Calculated properties

We ran PBEsol on AuCu2GeTe4 [Aem2] and found that its volume is 27.0 A^3/atom.
We ran PBEsol+SOC on NbCoCu4 [#216] (lattice parameters set to NbIrCu4 values) and found that its theoretical energy band gap is 0.00 eV.
When C10H22MgN4O16P4 [P-1] (at 2 GPa) is calculated with HSE06+D3(BJ) (remark: doubtful), the effective mass of electrons is 6.56 m_0.
When SnH3BrClF [#62] is calculated with r2SCAN+rVV10, the theoretical energy band gap is 2.92 eV.
We ran PBEsol on Ti4Al2CN [#162] (pressurized to 10 GPa) and found that its mean density of states in a window of roughly ±0.4 eV centred on EF is 0.405 states/eV per atom.
When ScPtCuTl [#216] is calculated with PET-OMat-S (machine-learned potential), the volume is 17.9 A^3/atom.
When Al4W5 [#139] is calculated with EAM (force field) (remark: doubtful: it relaxed to a cell whose proportions differ from the given one's by over 8%), the elastic stiffness c44 is 66.78 GPa and the ν_VRH is 0.353.
We ran MS1 on Ti5Mo4Fe [P4/mmm] and found that its mean density of states in a window of roughly ±0.2 eV centred on EF is 1.325 states/eV per atom.